First-principles data

BaNi2Si2 in C2/m, No. 12 / HSE / calculated band-gap energy: 0.00 eV
LaFe2Si in C2/m, No. 12 / optB88-vdW / magnetic moment: 0.65 Bohr magnetons per atom
MgPdGa in I4mm, No. 107 / SCAN (remark: doubtful: it includes the strain energy of another functional's geometry) / ΔH_f: -0.63 eV/atom
ZrPdCu4 in F-43m, No. 216 / r²SCAN+rVV10 / calculated band-gap energy: 0.00 eV
Sr2HfS4 in Pbam, No. 55 / PET-OMat-S (machine-learned potential) / Voigt–Reuss–Hill shear modulus: 26.46 GPa / isotropic Young's modulus in the Voigt–Reuss–Hill (VRH) scheme: 67.89 GPa / Voigt-Reuss-Hill Poisson ratio ν_VRH: 0.283 / longitudinal acoustic velocity (polycrystalline average): 4.390 km/s / aggregate shear-wave velocity V_S: 2.417 km/s / θ_D^el: 273.4 K
Hg4BeSe2Te3 in Imm2, No. 44 / GGA-PBEsol / volume per atom: 29.4 Å³/atom
MgSiN2 in Cm / optB88-vdW (remark: doubtful: it includes the strain energy of another functional's geometry) / ΔH_f: -1.24 eV/atom
Cs3Au2Br in Immm, No. 71, external pressure of 1 GPa / HSE (remark: without LO-TO splitting) / top zone-centre optical mode: 82 cm^-1